Simulation summary

## Ru in P63/mmc, close-packed steps (A and B in turn) on the (0001) surface, unreconstructed, one layer high, from the vicinal (0 1 -1 12) surface with terraces 14.0 Å wide, mean of two alternating steps
RPBE on rescaled PBEsol geometries results
remark: the same calculation in r2SCAN+rVV10 missed its lab check; not converged with the slab's thickness or the k-mesh
step formation energy E_step per unit cell along the step: 509 meV
step energy per unit length: 186.6 meV/Å

## Ir in Fm-3m, step along [011] on the (100) surface, unreconstructed, one layer high, from the vicinal (5 -1 1) surface with terraces 6.8 Å wide
GGA-PBEsol results
remark: the same calculation in r2SCAN+rVV10 missed its lab check
step formation energy E_step per unit cell along the step: 216 meV
step energy per unit length: 79.7 meV/Å

## Co in P63/mmc, open step along [1-100] on the (0001) surface, unreconstructed, one layer high, from the vicinal (1 1 -2 10) surface with terraces 6.1 Å wide, mean of two alternating steps
RPBE on rescaled PBEsol geometries results
remark: the same calculation in r2SCAN+rVV10 missed its lab check
step formation energy E_step per unit cell along the step: 743 meV
step energy per unit length: 170.6 meV/Å

## AlRu in Pm-3m, surface step with line direction [001] on the (110) plane, vicinal (320), terrace width = 10.5 Å, step height = 1 layer, unreconstructed, minimum-energy edge termination (PBEsol, midpoint μ), CN_min = 8 (Al), Al excess vs bulk + terraces = 0.5 atoms/period
GGA-PBEsol results
remark: the same calculation in r2SCAN+rVV10 missed its lab check; the unreconstructed terrace may be unstable against steps
formation energy per step period at the center of the chemical potential range bounded by the pure elements: -313 meV
step formation energy β per unit length (chemical potentials halfway between the elemental limits): -105.0 meV/Å
step energy per repeat unit under Ru-rich conditions (Δμ_Ru = 0 relative to elemental Ru): -6 meV
step energy per repeat unit under Al-rich conditions (Δμ_Al = 0 relative to elemental Al): -620 meV

## Mo in Im-3m, step along [01-1] (that of faces tilted towards (111)) on the (211) surface, unreconstructed, one layer high, from the vicinal (433) surface with terraces 6.3 Å wide
GGA-PBEsol results
remark: the same calculation in r2SCAN+rVV10 missed its lab check; depends on the convention for the terraces' area, here their perpendicular projection
step formation energy E_step per unit cell along the step: 307 meV
step energy per unit length: 69.5 meV/Å

## Al in Fm-3m, non-close-packed step running along [11-2] on the (111) surface, no reconstruction, monolayer-high, from the (465) vicinal surface with 14.2 Å wide terraces
r2SCAN+rVV10 on rescaled PBEsol geometries results
remark: this method missed its lab check
step formation energy E_step per unit cell along the step: 491 meV
step energy per unit length: 100.7 meV/Å

## TiN in Fm-3m, close-packed A-type ledge, whose riser is a square microfacet, on the (111) face (nitrogen termination), one-layer step without reconstruction, taken from a (223) vicinal with 12.0 Å terraces, most stable PBEsol edge at the centre of the chemical potential window, lowest coordination at N (CN 3), 0.33 fewer N per period along the step than bulk and terraces account for
RPBE on rescaled PBEsol geometries results
remark: the same calculation in r2SCAN+rVV10 missed its lab check; a single point with large forces left, so relaxing it would change the energy; the unreconstructed terrace may be unstable against steps
formation energy per step period at the center of the chemical potential range bounded by the pure elements: -824 meV
step formation energy β per unit length (chemical potentials halfway between the elemental limits): -272.3 meV/Å
step energy per repeat unit under Ti-rich conditions (Δμ_Ti = 0 relative to elemental Ti): -1336 meV
step energy per repeat unit under N-rich conditions (Δμ_N = 0 relative to elemental N): -313 meV

## Rh in Fm-3m, {100}-microfaceted close-packed step (A step) on the (111) surface, no reconstruction, monolayer-high, from the (223) vicinal surface with 10.8 Å wide terraces
r2SCAN+rVV10 on rescaled PBEsol geometries results
remark: this method missed its lab check; run without spin, though a magnetic state lies lower
step formation energy E_step per unit cell along the step: 559 meV
step energy per unit length: 208.5 meV/Å

## WSi2, step along [1-10] on the (110) surface, C11b structure, unreconstructed, one layer high, from the vicinal (3 3 -2) surface with terraces 11.7 Å wide, lowest-energy edge termination in PBEsol at midway chemical potentials, whose least coordinated atom is Si with 5 neighbours, with 1 more Si atom per period than the crystal and its terraces would have
RPBE on rescaled PBEsol geometries results
remark: the same calculation in r2SCAN+rVV10 missed its lab check; not converged with the slab's thickness or the k-mesh; the unreconstructed terrace may be unstable against steps
formation energy per step period at the center of the chemical potential range bounded by the pure elements: -105 meV
step formation energy β per unit length (chemical potentials halfway between the elemental limits): -22.9 meV/Å
step energy per repeat unit under W-rich conditions (Δμ_W = 0 relative to elemental W): 126 meV
step energy per repeat unit under Si-rich conditions (Δμ_Si = 0 relative to elemental Si): -336 meV

## CoSi2, B step edge (close-packed, triangular microfacet) on the (111) face, CaF2 structure, single-trilayer step on unreconstructed (331) vicinal, complete Si/Co/Si terraces of width 7.6 Å, next-to-lowest-energy PBEsol edge termination at the center of the chemical potential window, 4-coordinate Si as its least coordinated site, 1 additional Si per edge repeat compared with bulk plus terraces
r2SCAN+rVV10 on rescaled PBEsol geometries results
remark: this method missed its lab check
formation energy per step period at the center of the chemical potential range bounded by the pure elements: 1271 meV
step formation energy β per unit length (chemical potentials halfway between the elemental limits): 338.6 meV/Å
step energy per repeat unit under Co-rich conditions (Δμ_Co = 0 relative to elemental Co): 1595 meV
step energy per repeat unit under Si-rich conditions (Δμ_Si = 0 relative to elemental Si): 946 meV

## Ta in Im-3m, surface step with line direction [1-11] on the (110) plane, no reconstruction, monolayer-high, from the (4 3 -1) vicinal surface with 9.4 Å wide terraces
RPBE on rescaled PBEsol geometries results
remark: the same calculation in r2SCAN+rVV10 missed its lab check
step formation energy E_step per unit cell along the step: 460 meV
step energy per unit length: 159.1 meV/Å

## W in Im-3m, step along [1-10] on the (110) surface, unreconstructed, one layer high, from the vicinal (5 5 -2) surface with terraces 7.9 Å wide
r2SCAN+rVV10 on rescaled PBEsol geometries results
remark: this method missed its lab check
step formation energy E_step per unit cell along the step: 1097 meV
step energy per unit length: 244.9 meV/Å

## Cu in Fm-3m, B step edge (close-packed, triangular microfacet) on the (111) face, no reconstruction, monolayer-high, from the (221) vicinal surface with 7.3 Å wide terraces
RPBE on rescaled PBEsol geometries results
remark: the same calculation in r2SCAN+rVV10 missed its lab check
step formation energy E_step per unit cell along the step: 228 meV
step energy per unit length: 87.8 meV/Å

## ScAl3, non-close-packed step running along [11-2] on the (111) surface, L12 structure, unreconstructed, one layer high, from the vicinal (132) surface with terraces 5.8 Å wide, lowest-energy edge termination in PBEsol at midway chemical potentials, whose least coordinated atom is Sc with 6 neighbours, with 0.33 more Sc atoms per period than the crystal and its terraces would have
GGA-PBEsol results
remark: the same calculation in r2SCAN+rVV10 missed its lab check
formation energy per step period at the center of the chemical potential range bounded by the pure elements: 1304 meV
step formation energy β per unit length (chemical potentials halfway between the elemental limits): 130.7 meV/Å
step energy per repeat unit under Al-rich conditions (Δμ_Al = 0 relative to elemental Al): 1618 meV
step energy per repeat unit under Sc-rich conditions (Δμ_Sc = 0 relative to elemental Sc): 991 meV

## AlNi in Pm-3m, [011]-oriented step edge on the aluminum-terminated (100) face, unreconstructed single-layer step, from vicinal (6 -1 1) with terrace width 12.2 Å, most stable edge termination in PBEsol at midpoint chemical potentials, its lowest-coordinated atom being 7-fold coordinated Al, deficient by 1 Al per period relative to the bulk and terraces
GGA-PBEsol results
remark: the same calculation in r2SCAN+rVV10 missed its lab check
formation energy per step period at the center of the chemical potential range bounded by the pure elements: 369 meV
step formation energy β per unit length (chemical potentials halfway between the elemental limits): 91.2 meV/Å
step energy per repeat unit under Ni-rich conditions (Δμ_Ni = 0 relative to elemental Ni): -310 meV
step energy per repeat unit under Al-rich conditions (Δμ_Al = 0 relative to elemental Al): 1049 meV

## NiSi2, {100}-microfaceted close-packed step (A step) on the (111) surface, fluorite-type, stepped (112) surface, no reconstruction, full Si-Ni-Si terrace termination, terrace width = 8.8 Å, step height = 1 layer, minimum-energy edge (PBEsol, mid-range μ), CN_min = 5 (Si), stoichiometric
LDA on rescaled PBEsol geometries results
remark: the same calculation in r2SCAN+rVV10 missed its lab check
step formation energy E_step per unit cell along the step: 840 meV
step energy per unit length: 221.6 meV/Å